compound  symmetry  system  functional  result
Pd₂P(111) surface  Fm3̄m, cubic  9.8 Å slab  HSE06  electron work function 4.38 eV
GaGe₃C₃N  Pm, monoclinic  -  HSE06  Debye temperature from elastic constants 727.3 K